Relaxed structures from a DFT study of Ti substituting for Al at the Σ7 (321)[-111] symmetric tilt grain boundary in CsCl-type NiAl

They can include metastable forms and reference structures, such as a clean host or a free molecule. Learned potentials proposed many of the starting structures, and made any amorphous part.

A slab (Al101Ni102Ti), relaxed in r2SCAN with the first 30 atoms held:
204
Lattice="8.267 -6.1864 0 6.6136 6.1864 0 0 0 38.38" pbc="T T F"
Al 2.469 1.008 17.353
Al 7.429 1.008 17.353
Al 12.389 1.008 17.353
Ni 3.372 -1.266 17.664
Ni 8.333 -1.266 17.664
Ni 13.293 -1.266 17.664
Al 5.861 -1.213 17.665
Al 10.822 -1.213 17.665
Al 7.515 4.973 17.665
Ni 8.164 -5.253 17.869
Ni 4.858 0.933 17.869
Ni 9.818 0.933 17.869
Al 9.157 -3.253 18.703
Ni 6.627 -3.219 18.742
Al 5.85 2.933 18.703
Al 10.81 2.933 18.703
Ni 3.32 2.967 18.742
Ni 8.281 2.967 18.742
Ni 4.914 -1.077 19.807
Ni 9.875 -1.077 19.807
Al 2.439 -1.022 19.806
Al 7.399 -1.022 19.806
Al 12.36 -1.022 19.806
Ni 6.568 5.109 19.807
Al 7.417 -4.951 20.29
Al 4.11 1.235 20.29
Al 9.071 1.235 20.29
Ni 1.628 1.28 20.394
Ni 6.588 1.28 20.394
Ni 11.548 1.28 20.394
Al 2.546 0.943 6.488
Al 7.506 0.943 6.488
Al 12.467 0.943 6.488
Ni 8.287 -5.304 6.647
Ni 4.981 0.883 6.647
Ni 9.941 0.883 6.647
Al 5.888 -1.258 7.114
Al 10.849 -1.258 7.114
Al 7.542 4.929 7.115
Ni 3.403 -1.179 7.312
Ni 8.363 -1.179 7.312
Ni 13.324 -1.179 7.312
Al 9.189 -3.422 7.821
Al 5.882 2.764 7.821
Al 10.843 2.764 7.821
Ni 6.74 -3.413 7.937
Ni 3.433 2.773 7.937
Ni 8.393 2.773 7.938
Al 4.208 0.54 8.791
Al 9.169 0.54 8.791
Al 14.129 0.54 8.791
Ni 1.72 0.553 8.776
Ni 6.68 0.553 8.776
Ni 11.64 0.553 8.776
Al 2.571 -1.677 9.488
Ni 5.059 -1.708 9.463
Al 7.531 -1.677 9.488
Ni 10.02 -1.708 9.463
Al 12.491 -1.677 9.488
Ni 6.713 4.478 9.464
Al 5.896 -3.88 10.235
Al 2.589 2.306 10.235
Al 7.549 2.306 10.235
Ni 8.391 -3.879 10.258
Ni 5.084 2.307 10.258
Ni 10.044 2.307 10.258
Al 0.907 0.08 11.031
Ni 3.385 0.081 11.032
Al 5.867 0.08 11.031
Ni 8.345 0.081 11.032
Al 10.828 0.08 11.031
Ni 13.305 0.081 11.032
Al 4.228 -2.114 11.799
Ni 6.705 -2.129 11.773
Al 9.189 -2.114 11.799
Ni 11.665 -2.129 11.773
Al 5.882 4.072 11.799
Ni 8.358 4.057 11.773
Ni 9.999 -4.316 12.544
Ni 6.692 1.87 12.544
Ni 11.652 1.87 12.544
Al 7.527 -4.33 12.554
Al 4.22 1.856 12.554
Al 9.18 1.856 12.554
Al 2.592 -0.36 13.29
Al 7.552 -0.36 13.29
Al 12.512 -0.36 13.29
Ni 5.079 -0.337 13.335
Ni 10.04 -0.337 13.336
Ni 6.733 5.85 13.336
Al 5.884 -2.558 14.078
Ni 8.364 -2.602 14.127
Al 10.845 -2.558 14.078
Ni 5.058 3.584 14.127
Al 7.538 3.629 14.078
Ni 10.018 3.585 14.127
Ni 6.634 -4.76 14.834
Ni 3.327 1.426 14.835
Ni 8.287 1.426 14.835
Al 9.156 -4.796 14.897
Al 5.849 1.39 14.897
Al 10.81 1.391 14.897
Ni 1.854 -0.791 15.54
Ni 6.814 -0.791 15.54
Ni 11.774 -0.791 15.539
Al 4.277 -0.73 15.574
Al 9.237 -0.73 15.575
Al 5.93 5.457 15.575
Ni 5.026 -3.039 16.346
Ni 9.986 -3.038 16.346
Ni 6.68 3.148 16.346
Al 7.508 -3.149 16.428
Al 4.201 3.037 16.428
Al 9.162 3.037 16.428
Ni 6.446 -2.782 21.259
Al 8.968 -2.752 21.328
Ni 11.405 -2.779 21.262
Al 4.008 -2.75 21.327
Al 5.66 3.436 21.326
Ni 8.099 3.407 21.259
Al 0.786 -0.502 21.993
Ni 3.281 -0.476 21.967
Al 5.744 -0.503 21.99
Ni 8.239 -0.479 21.968
Al 10.705 -0.502 21.993
Ni 13.202 -0.48 21.967
Ni 8.154 -4.518 22.729
Ni 4.847 1.671 22.725
Al 7.341 1.669 22.748
Ni 9.804 1.673 22.728
Al 2.382 1.67 22.756
Al 12.301 1.667 22.751
Ni 4.891 -2.286 23.542
Al 7.353 -2.292 23.513
Ni 9.849 -2.287 23.547
Al 12.313 -2.288 23.517
Ni 6.545 3.898 23.541
Al 9.007 3.903 23.515
Ni 1.588 -0.084 24.291
Al 4.06 -0.079 24.293
Ni 6.553 -0.091 24.278
Al 9.021 -0.08 24.29
Ni 11.508 -0.086 24.289
Al 13.98 -0.084 24.295
Al 9.002 -4.069 25.04
Al 5.695 2.116 25.032
Ni 8.177 2.123 25.044
Al 10.654 2.121 25.032
Ni 6.523 -4.069 25.051
Ni 3.221 2.123 25.061
Ni 8.192 -1.85 25.809
Ni 3.231 -1.842 25.817
Al 5.713 -1.846 25.826
Al 10.673 -1.846 25.835
Ni 4.883 4.327 25.818
Al 7.364 4.341 25.829
Ni 8.175 -5.827 26.604
Al 2.4 0.367 26.599
Ni 4.875 0.361 26.6
Al 7.358 0.356 26.582
Ni 9.83 0.368 26.595
Al 12.317 0.353 26.59
Ni 4.846 -3.621 27.318
Al 7.339 -3.622 27.334
Ni 9.808 -3.61 27.331
Ni 6.507 2.553 27.313
Al 8.99 2.57 27.328
Al 4.033 2.557 27.361
Al 4.057 -1.398 28.137
Ni 6.547 -1.405 28.122
Al 9.015 -1.395 28.13
Ni 11.51 -1.412 28.143
Al 5.709 4.772 28.136
Ni 8.205 4.793 28.125
Al 9.009 -5.375 28.88
Al 5.704 0.799 28.887
Ni 8.195 0.794 28.889
Al 10.664 0.797 28.871
Ni 13.156 0.768 28.9
Ni 3.248 0.777 28.977
Al 5.677 -3.182 29.566
Al 10.633 -3.175 29.606
Ni 8.142 -3.143 29.59
Al 7.324 3.035 29.568
Ni 9.798 3.008 29.59
Ni 4.832 2.987 29.653
Ni 4.912 -0.952 30.435
Ni 9.861 -0.933 30.419
Ni 6.55 5.255 30.427
Al 2.386 -0.966 30.538
Al 12.314 -0.942 30.543
Al 7.356 -0.924 30.555
Ni 1.565 1.281 31.065
Ni 6.545 1.334 31.051
Ni 11.488 1.298 31.051
Al 7.351 -4.963 31.262
Al 9.033 1.211 31.257
Ti 4.082 1.218 31.356
Ni 6.451 -2.817 31.71
Ni 8.113 3.347 31.728
Ni 11.429 -2.815 31.773
Al 4.023 -2.753 31.88
Al 8.983 -2.772 31.883
Al 5.679 3.462 31.935

A slab (Al101Ni102Ti), relaxed in r2SCAN with the first 30 atoms held:
204
Lattice="8.267 -6.1864 0 6.6136 6.1864 0 0 0 38.38" pbc="T T F"
Al 2.469 1.008 17.353
Al 7.429 1.008 17.353
Al 12.389 1.008 17.353
Ni 3.372 -1.266 17.664
Ni 8.333 -1.266 17.664
Ni 13.293 -1.266 17.664
Al 5.861 -1.213 17.665
Al 10.822 -1.213 17.665
Al 7.515 4.973 17.665
Ni 8.164 -5.253 17.869
Ni 4.858 0.933 17.869
Ni 9.818 0.933 17.869
Al 9.157 -3.253 18.703
Ni 6.627 -3.219 18.742
Al 5.85 2.933 18.703
Al 10.81 2.933 18.703
Ni 3.32 2.967 18.742
Ni 8.281 2.967 18.742
Ni 4.914 -1.077 19.807
Ni 9.875 -1.077 19.807
Al 2.439 -1.022 19.806
Al 7.399 -1.022 19.806
Al 12.36 -1.022 19.806
Ni 6.568 5.109 19.807
Al 7.417 -4.951 20.29
Al 4.11 1.235 20.29
Al 9.071 1.235 20.29
Ni 1.628 1.28 20.394
Ni 6.588 1.28 20.394
Ni 11.548 1.28 20.394
Al 2.546 0.943 6.488
Al 7.506 0.943 6.488
Al 12.466 0.943 6.488
Ni 8.287 -5.303 6.647
Ni 4.98 0.883 6.647
Ni 9.941 0.883 6.647
Al 5.888 -1.257 7.114
Al 10.848 -1.257 7.114
Al 7.541 4.929 7.114
Ni 3.403 -1.179 7.312
Ni 8.363 -1.179 7.312
Ni 13.323 -1.179 7.312
Al 9.189 -3.422 7.82
Al 5.882 2.765 7.821
Al 10.842 2.765 7.82
Ni 6.74 -3.413 7.937
Ni 3.433 2.773 7.937
Ni 8.393 2.773 7.937
Al 4.208 0.541 8.791
Al 9.168 0.541 8.791
Al 14.129 0.541 8.791
Ni 1.72 0.553 8.775
Ni 6.68 0.553 8.776
Ni 11.64 0.553 8.775
Al 2.571 -1.677 9.488
Ni 5.059 -1.708 9.463
Al 7.531 -1.677 9.488
Ni 10.019 -1.708 9.463
Al 12.491 -1.677 9.488
Ni 6.713 4.478 9.464
Al 5.895 -3.88 10.235
Al 2.589 2.306 10.235
Al 7.549 2.306 10.235
Ni 8.39 -3.879 10.258
Ni 5.083 2.308 10.258
Ni 10.044 2.308 10.258
Al 0.907 0.08 11.031
Ni 3.384 0.081 11.031
Al 5.867 0.08 11.031
Ni 8.345 0.081 11.031
Al 10.827 0.08 11.031
Ni 13.305 0.081 11.031
Al 4.228 -2.114 11.799
Ni 6.704 -2.129 11.773
Al 9.188 -2.114 11.799
Ni 11.665 -2.129 11.772
Al 5.881 4.072 11.799
Ni 8.358 4.058 11.772
Ni 9.999 -4.316 12.544
Ni 6.692 1.871 12.544
Ni 11.652 1.87 12.544
Al 7.527 -4.33 12.553
Al 4.22 1.856 12.554
Al 9.18 1.856 12.553
Al 2.591 -0.36 13.29
Al 7.552 -0.36 13.29
Al 12.512 -0.36 13.29
Ni 5.079 -0.336 13.335
Ni 10.039 -0.336 13.335
Ni 6.733 5.85 13.336
Al 5.884 -2.558 14.078
Ni 8.364 -2.602 14.127
Al 10.845 -2.558 14.078
Ni 5.058 3.585 14.128
Al 7.538 3.629 14.078
Ni 10.018 3.585 14.127
Ni 6.634 -4.76 14.834
Ni 3.327 1.427 14.835
Ni 8.287 1.427 14.834
Al 9.156 -4.796 14.896
Al 5.849 1.391 14.897
Al 10.81 1.391 14.897
Ni 1.854 -0.791 15.54
Ni 6.814 -0.791 15.54
Ni 11.774 -0.791 15.539
Al 4.277 -0.73 15.575
Al 9.237 -0.729 15.575
Al 5.93 5.457 15.575
Ni 5.026 -3.039 16.346
Ni 9.986 -3.038 16.346
Ni 6.68 3.148 16.346
Al 7.508 -3.149 16.428
Al 4.201 3.037 16.428
Al 9.161 3.037 16.428
Al 4.008 -2.751 21.326
Ni 6.446 -2.78 21.261
Al 8.969 -2.751 21.329
Ni 11.406 -2.78 21.263
Al 5.66 3.436 21.326
Ni 8.098 3.407 21.261
Al 0.785 -0.501 21.992
Ni 3.28 -0.478 21.968
Al 5.745 -0.503 21.991
Ni 8.242 -0.479 21.967
Al 10.705 -0.503 21.993
Ni 13.202 -0.479 21.967
Ni 8.153 -4.516 22.731
Ni 4.846 1.67 22.724
Al 7.341 1.667 22.75
Ni 9.804 1.672 22.727
Al 2.381 1.669 22.754
Al 12.301 1.668 22.751
Ni 4.89 -2.287 23.542
Al 7.354 -2.29 23.515
Ni 9.85 -2.287 23.549
Al 12.313 -2.289 23.516
Ni 6.544 3.899 23.542
Al 9.007 3.899 23.514
Ni 1.591 -0.088 24.288
Al 4.061 -0.079 24.291
Ni 6.551 -0.09 24.282
Al 9.023 -0.081 24.294
Ni 11.513 -0.09 24.287
Al 13.982 -0.083 24.294
Al 9.002 -4.069 25.04
Al 5.694 2.117 25.031
Ni 8.175 2.125 25.049
Al 10.651 2.116 25.031
Ni 6.521 -4.068 25.052
Ni 3.219 2.122 25.057
Ni 8.192 -1.85 25.815
Ni 3.231 -1.847 25.81
Al 5.712 -1.845 25.826
Al 10.675 -1.846 25.84
Ni 4.889 4.331 25.811
Al 7.366 4.339 25.834
Ni 8.179 -5.83 26.601
Al 2.395 0.358 26.591
Ni 4.87 0.364 26.6
Al 7.359 0.359 26.581
Ni 9.83 0.362 26.602
Al 12.316 0.351 26.597
Ni 4.846 -3.62 27.307
Al 7.341 -3.622 27.332
Ni 9.81 -3.624 27.331
Al 4.032 2.571 27.348
Ni 6.503 2.557 27.313
Al 8.992 2.566 27.338
Al 4.061 -1.402 28.125
Ni 6.557 -1.396 28.125
Al 9.025 -1.404 28.137
Al 5.708 4.781 28.143
Ni 8.207 4.786 28.14
Ni 11.518 -1.398 28.177
Al 8.998 -5.392 28.889
Ni 3.231 0.771 28.909
Al 5.699 0.797 28.881
Ni 8.182 0.777 28.894
Al 10.655 0.806 28.89
Ni 13.149 0.78 28.91
Al 5.677 -3.168 29.556
Ni 8.141 -3.166 29.592
Al 10.636 -3.174 29.598
Ni 4.847 3.021 29.612
Al 7.326 3.011 29.573
Ni 9.802 3.045 29.596
Ni 4.907 -0.956 30.431
Ni 9.84 -0.949 30.448
Ni 6.538 5.226 30.443
Al 2.396 -0.945 30.552
Al 7.35 -0.949 30.552
Ti 12.291 -0.946 30.629
Ni 1.581 1.287 31.058
Ni 6.547 1.296 31.054
Ni 11.501 1.333 31.058
Al 7.381 -4.962 31.275
Al 4.07 1.189 31.264
Al 9.031 1.207 31.264
Ni 6.443 -2.826 31.715
Ni 8.109 3.344 31.719
Ni 11.418 -2.871 31.776
Al 8.985 -2.765 31.888
Al 4.002 -2.745 31.896
Al 5.669 3.389 31.944
